First-principles data

Crystal; Case; Functional; Remark; Result
isolated slab with 6 metal-atom layers built from bulk antipolar Pbca HfO2 in the (100) orientation; Miller indices referred to a 10.0 × 5.2 × 5.0 Å cell, 1 HCl adsorbed per 26 Å² surface cell on each side; one-shot HSE06 on r2SCAN+rVV10 orbitals and geometries; "not checked against measurements; sensitive to the arrangement of H; the k-mesh can miss a band edge"; χ (bulk CBM, two-surface average) 3.23 eV
vacuum-separated ZrO2 (101) slab containing 6 cation planes and constructed from the non-centrosymmetric orthorhombic structure (space group Pca2_1); polar along c, both faces bare; HSE06 on r2SCAN+rVV10 geometries; "not checked against measurements; it may have no barrier to the lower form; only metastable; the k-mesh can miss a band edge"; "EA (bulk band edge, positive polar face) 0.97 eV; electron affinity χ of the negatively poled surface, referenced to the bulk conduction band minimum 2.56 eV"
unsupported (001) thin film of brookite-phase TiO2 with 3 cation layers; indexing cell: 9.2 × 5.4 × 5.1 Å, adsorbates: none; HSE06 on r2SCAN+rVV10 geometries; "not checked against measurements; it may have no barrier to the lower form; only metastable; the k-mesh can miss a band edge"; χ (bulk CBM, two-surface average) 4.33 eV
a free-standing (100) film of 6 cation layers cut from polar orthorhombic (Pca21) Hf0.5Zr0.5O2; polar axis c, Hf and Zr in alternate planes, with 1 H2O taken up on each face per 26 Å² cell; one-shot HSE06 on r2SCAN+rVV10 orbitals and geometries; "not checked against measurements; sensitive to the arrangement of H; the k-mesh can miss a band edge"; "EA (bulk band edge, positive polar face) 2.13 eV; electron affinity χ of the negatively poled surface, referenced to the bulk conduction band minimum 2.34 eV"